Calculated properties

[vdW-DF-C09] AlGaHfMoO₈ [No. 8], biaxial ε∥ = -1.2%, (010) plane (remark: doubtful): CBM effective mass = 1.49 m₀
[PBEsol+U] TiSiO₄ [No. 3], -2.4% axial strain in the [010] direction: CBM effective mass = 1.89 m₀
[PBE] NaInGeS₄ [No. 173]: CBM effective mass = 0.20 m₀
[PBEsol] ScAl3O6 [Cm] (remark: doubtful): CBM effective mass = 1.03 m₀
[PBE+D3] Zn₂SnGeN₄ [No. 7], biaxial ε∥ = -0.5%, (010) plane: CBM effective mass = 0.11 m₀
[PBEsol] Cu₄HfS₄ [No. 121]: CBM effective mass = 0.32 m₀
[PBE] Mg₂HfGeO₆ [No. 146], +2.25% equibiaxial strain in (0001), other strain components zero: CBM effective mass = 0.42 m₀
[PBE] Sn₃GeO₈ [No. 12], biaxial ε∥ = +1%, (001) plane: CBM effective mass = 0.16 m₀
[PBEsol] Ga2AlBN4 [Pm], -1% biaxial strain in the (001) plane: CBM effective mass = 0.36 m₀
[PBE] Si2N2O [Cmc21], -1.2% biaxial strain in the (010) plane: CBM effective mass = 0.46 m₀
[rev-vdW-DF2] PbZnSnSe₄ [No. 82]: CBM effective mass = 0.66 m₀
[PBEsol] ZnGeTi2O6 [R3]: CBM effective mass = 1.81 m₀
[PBEsol] CdZnSSe [No. 156], biaxial ε∥ = -0.75%, (0001) plane: CBM effective mass = 0.10 m₀
[PBE+D3(BJ)] Al₄Se₃S [No. 156]: CBM effective mass = 0.53 m₀
[LAK] HfSiC2 [P63mc]: CBM effective mass = 0.39 m₀
[PBE] Ge₂NI [No. 31]: CBM effective mass = 0.55 m₀
[PBE+D3(BJ)] Zr₃Se₂S₄ [No. 2], biaxial ε∥ = +0.5%, (001) plane (remark: doubtful): CBM effective mass = 0.52 m₀
[r²SCAN] cubic CaF₂, sheared by +4.5% between the [001] and [110] axes: CBM effective mass = 0.56 m₀
[PBE] GeSi₅ [No. 10]: CBM effective mass = 0.27 m₀
[vdW-DF-cx] W₃MoTe₈ [No. 187]: CBM effective mass = 0.46 m₀
[PBE] Sc₂BiAlO₆ [No. 146], sheared by +2.25% between the [112̄0] and [0001] axes: CBM effective mass = 0.91 m₀
[PBEsol] CdZnTe₂ [No. 156], +1.6% equibiaxial strain in (0001), other strain components zero: CBM effective mass = 0.07 m₀
[GLLB-SC] RuFe₃C₄ [No. 146], biaxial ε∥ = -2.25%, (112̄0) plane (remark: doubtful): CBM effective mass = 1.25 m₀
[PBE] 4H-SiC [P63mc]: CBM effective mass = 0.35 m₀ [measured: electron mass 0.36 m_e (4H, conductivity)]
[rSCAN] Cu₃SbS₄ [No. 217]: CBM effective mass = 0.18 m₀
[PBE] WMoS4 [Cm], -2.4% biaxial strain in the (100) plane (remark: doubtful): CBM effective mass = 0.54 m₀
[LAK] Li₄PbSe₂I₂ [No. 123]: CBM effective mass = 0.28 m₀
[PBE] LaHfNO₂ [No. 51], in the LaTiNO₂ lattice: CBM effective mass = 0.51 m₀
[r²SCAN] CaHfS₃ [No. 156]: CBM effective mass = 0.95 m₀
[rSCAN] CaBrCl [No. 10], biaxial ε∥ = -1.2%, (001) plane: CBM effective mass = 0.68 m₀
[GLLB-SC] Zn4SSe2Te [Ama2]: CBM effective mass = 0.13 m₀
[mBJ] ScInAl₂O₆ [No. 146]: CBM effective mass = 0.52 m₀